DFT (PBE) gives the (111) surface of L12 Pd3Sn in Pm-3m (4.7 Å film) a specific surface energy of 1.11 J m⁻².
DFT (LDA) gives a carbon substitutional on nitrogen (C_N) (next to 3 Al and 3 Sc) in ScInAlN3 in P3m1 (1 in 12) a theoretical largest energy gap near the Fermi level of 1.342 eV and a theoretical HOMO-LUMO energy gap ΔE_HL of 0.000 eV.
DFT (PBE) predicts that a neutral lithium vacancy (V_Li) (site 1 of 2) in Li4GeO4 in Cmcm (36-atom cell) (remark: doubtful) has a net spin magnetic moment per cell of 0.034 Bohr magnetons and a largest local spin magnetic moment μ_spin of 0.076 Bohr magnetons.
DFT (PBEsol) gives Zn2PI in R3m an average volume per atom of 25.1 Å3/atom.